ordered In0.25Ga0.75P0.5Sb0.5 (Cmm2), -1.5% uniaxial strain parallel to [100] by DFT (PBEsol) => volume 25.2 Å³ per atom
ordered AgAl0.25Ga0.75Se2 (C2) by hybrid DFT (HSE06) => formation enthalpy -0.63 eV per atom
Ca3Pt4Y (I4/mmm), -0.75% uniaxial strain parallel to [001] by DFT (r2SCAN) => unit-cell edge length a 4.921 Å, c 13.78 Å, volumetric mass density 9.851 g/cm³, average nearest-neighbor distance ⟨d_NN⟩ 2.979 Å, minimum first-shell distance around Ca 2.966 Å, longest Ca bond length in the first coordination shell 3.484 Å
C5H10N2NiO8 (P-1), at 4 GPa by rVV10 (remark: doubtful: the cell isn't fully relaxed) => net magnetization 0.08 μB per atom
Pb6SnSSe6 (R3m) by hybrid DFT (HSE06) => theoretical direct band gap 0.452 eV
A15 Nb3Sn by WC => electronic DOS in a window of about ±0.2 eV centered on the Fermi energy 1.527 states/eV per atom
kiddcreekite (Cu6S8SnW) by MACE-MPA-0 (machine-learned potential) => formation enthalpy -0.40 eV per atom
CdCl6CsIn (P312), lattice fixed to that of CsGaCdCl6 by DFT (PBEsol) => single-crystal elastic constant C33 25.43 GPa, single-crystal elastic constant C44 8.30 GPa, Poisson's ratio ν_H in the Hill approximation 0.379, polycrystalline longitudinal elastic wave velocity v_l 3.035 km s⁻¹, transverse wave speed c_T in a polycrystalline solid 1.342 km s⁻¹, θ_D^el 143.2 K